Simulation summary

Within r²SCAN, Sr2HfZrP4 [P2/m] (remark: metallic, and in good metals electrons carry most of the heat) is found to have a bulk over shear modulus of 1.47, a longitudinal sound speed of 5.51 km/s, a transverse sound speed of 3.30 km/s, a mean sound speed of 3.65 km/s, a Debye temperature of 382 K and a minimum lattice thermal conductivity of 0.83 W/(m K). Within r²SCAN, LaHfNbN3 [P21/m] (remark: metallic, and in good metals electrons carry most of the heat) is found to have a bulk over shear modulus of 1.86, a longitudinal sound speed of 6.35 km/s, a transverse sound speed of 3.55 km/s, a mean sound speed of 3.96 km/s, a Debye temperature of 498 K and a minimum lattice thermal conductivity of 1.3 W/(m K). the Mg-Fe-Pd compound Mg₂FePd₉ [P4/mmm] was studied in r²SCAN (remark: metallic, and in good metals electrons carry most of the heat), where its bulk over shear modulus equals 3.22, its longitudinal sound speed equals 4.70 km/s, its transverse sound speed equals 2.20 km/s, its mean sound speed equals 2.48 km/s, its Debye temperature equals 300 K and its minimum lattice thermal conductivity equals 0.84 W/(m K). Within r²SCAN, Cs₂NaVO₄ (cesium sodium vanadium oxide) [P2₁/m] is found to have a bulk over shear modulus of 2.18, a longitudinal sound speed of 3.66 km/s, a transverse sound speed of 1.95 km/s, a mean sound speed of 2.18 km/s, a Debye temperature of 242 K and a minimum lattice thermal conductivity of 0.58 W/(m K).